1. vacant oxygen site near the boundary between the Al2O3 overlayer and indium-terminated InP(001), 5.8 Å into the amorphous Al2O3 from interface 2, the lower cation-terminated (001) face of InP against Al2O3, at a site bonded to 3 Al: DFT-HSE06 (remark: one site in one model; this method missed its lab check; includes rebonding) ε_vert(0→+1) − E_VBM(InP) -0.17 eV, reorganisation energy released in charge state +1 after vertical charge transition from 0 1.31 eV, ΔQ between the relaxed geometries of charge states +1 and 0 3.8 amu^½ Å